Within r2SCAN, the Co_La defect in hexagonal lanthanum(III) oxide (P-3m1, no. 164) (M_tot = 6 μ_B at q = +2, M_tot = 5 μ_B at q = +1) (remark: the same atoms are lower as another defect; the spin is unsure; one charge would lose its carrier to a band; such values missed their lab check) is found to have an effective phonon energy at charge +2, +2/+1 configuration coordinate of 17 meV, a reorganisation energy λ for q = +1, starting at the q = +2 equilibrium geometry of 0.87 eV, a Huang–Rhys S of the final charge state +1 after a vertical transition at the geometry of charge state +2 of 30, an effective phonon energy at charge +1, +2/+1 configuration coordinate of 23 meV and an emission FWHM at 0 K for electron capture in charge state +2 of 0.43 eV.
A nearest-neighbor Li_Al–Be_Al pair in w-aluminium nitride (charge -1, spin 1, about C1 symmetry, nucleus: N with 3 Al at 1.89 to 1.90 Å and 1 Li at 2.30 Å, 3.44 Å from the atom with the most spin) was studied in DD-PBE0 on HSE06 geometries, where its ¹⁴N Fermi contact hyperfine constant equals 10.3 MHz, its nitrogen-14 anisotropic hyperfine parameter (A∥ − a)/2 equals 17.0 MHz, its quadrupolar coupling constant CQ for nitrogen-14 equals 5.34 MHz and its net unpaired spin inside the atomic Voronoi polyhedron equals 0.727 electrons.
aluminum–gadolinium co-doped tetragonal HfO2 (P42/nmc), on 6.25% and 6.25% of cation sites respectively, with 3.12% of O sites vacant as compensation (fully relaxed, single Hf28Al2Gd2O62 SQS) was studied in PBEsol (remark: not checked against measurements; the tetragonal cell is distorted, and is tetragonal only on average), where its shortest cell edge in the pseudocubic setting equals 5.079 angstrom, its intermediate-length cell edge in the pseudocubic setting equals 5.081 angstrom and its largest pseudocubic lattice parameter equals 5.136 angstrom.
Within optB88-vdW//rev-vdW-DF2, the reaction Mo(CH2CHCH2)Cp(CO)2* → Mo(CH2CHCH)Cp(CO)2* + H* on Mo(110) precovered with 9.1 CO per nm² (supercell area of 1.75 nm²) (remark: the same calculation in rev-vdW-DF2 missed its lab check on clean surfaces' barriers) is found to have an energy barrier for the surface reaction from the adsorbed initial state of 0.55 eV and a ΔΔE_TS (covered − clean, each vs. gas phase) of 1.88 eV.
One HCl molecule in GeSe2 in the amorphous state (solute at rest in its lowest-energy site in one amorphous cell, centred 1.82 Å from the nearest atom of the solute-free host, minimum solute–host separation r(H–Se) = 2.30 Å) was studied in r2SCAN+rVV10 (remark: a learned potential made the glass; counted from a lower form of the glass), where its net charge of the molecule from Bader analysis equals -0.08 e, its bond distance within the molecule equals 1.316 angstrom, its maximum displacement d_max of any glass atom equals 2.10 angstrom and its ΔE_strain of the amorphous host equals 0.03 eV.
Within HSE06 on r2SCAN geometries, an In atom (bonded to 6 O; 3.43 Å from the defect) at interstitial H (charge +1; as a hydroxyl; nearest metals Ga at 2.5 Å, In at 2.6 Å, Ga at 2.6 Å, In at 2.7 Å and In at 2.8 Å) in amorphous In-Ga-Zn-O (In:Ga:Zn = 3:2:1) (remark: such values missed their lab check, which had only other elements; a learned potential made the glass) is found to have a ¹¹⁵In C_Q of 239 MHz.
Within r2SCAN+rVV10, a 5-atom Ru cluster on α-cristobalite SiO2(101) with 2.4 OSiMe3 and 2.4 OH per nm² (lowest heaped or upright form) (remark: may include a change of the surface itself; an atom lies within the surface) is found to have a shortest Ru-Ru distance in the cluster of 2.22 angstrom, a shortest interatomic distance to H in the surface of 1.88 angstrom, a net Bader charge of the cluster of 0.17 e, a Σm_Hirshfeld over the cluster atoms (spin only) of 1.9 Bohr magnetons and an adhesion energy relative to the free cluster frozen in its supported geometry (positive = bound) of 2.58 eV.
Within r2SCAN, Mg on In's site next to interstitial H in zinc-blende InP (F-43m) (charge 0, C3v symmetry, atom: the defect's Mg, with 1 H and 3 P as neighbours) (remark: the cell may be too small) is found to have an on-site force constant along the stiffest axis (all other atoms fixed) of 8.84 eV/Å², a middle eigenvalue of the on-site force-constant matrix with all other atoms held fixed of 8.79 eV/Å² and a self-force constant along the softest principal axis with the rest of the lattice frozen of 2.61 eV/Å².
The Cd_Pb defect in tetragonal lead titanium oxide was studied in HSE06, where its only thermodynamically stable charge state equals 0.00 e.
A Zn atom (bonded to 4 O; 3.38 Å from the defect) at interstitial H (charge +1; as a hydroxyl; nearest metals Zn at 2.4 Å, Zn at 2.6 Å, Ga at 2.6 Å, In at 2.8 Å and Ga at 2.8 Å) in amorphous In-Ga-Zn-O (In:Ga:Zn = 1:1:2) was studied in r2SCAN (remark: not checked against measurements; a learned potential made the glass; without the cell's charged background, about 0.2 eV higher per unit of positive charge; with the core hole its sign may differ), where its Zn 1s binding energy shift without final-state effects, relative to the Zn average in the defect-free film equals 0.27 eV and its initial-state Zn 1s core-level shift (CLS) from the same atom's binding energy in the pristine structure equals 0.22 eV.
Within transition-state theory with Eckart tunneling on ωB97M-V//ωB97X-D3(BJ), the gas-phase insertion TaH3Cp2 + SiCl2 → TaH2(SiHCl2)Cp2 (remark: this method missed its lab check on rates; overstated, as the saddle lies below the reactants; may be far slower at low pressure) is found to have a log₁₀ of the second-order rate constant (cm³ molecule⁻¹ s⁻¹) in the infinite-pressure limit at 100 °C of -9.7, a log₁₀ of the second-order rate constant (cm³ molecule⁻¹ s⁻¹) in the infinite-pressure limit at 200 °C of -10.5, a log₁₀ of the second-order rate constant (cm³ molecule⁻¹ s⁻¹) in the infinite-pressure limit at 300 °C of -11.3 and a log₁₀ of the second-order rate constant (cm³ molecule⁻¹ s⁻¹) in the infinite-pressure limit at 400 °C of -11.9.
Within r2SCAN, Nb impurity at the (21-31) twin boundary of hcp Ru (Ru substitutional site, 2.4 Å off the boundary plane, 1 solute/0.93 nm²) (remark: this method missed its lab check) is found to have a segregation energy relative to a substitutional site in bulk Ru (negative = favorable segregation) of -0.39 eV.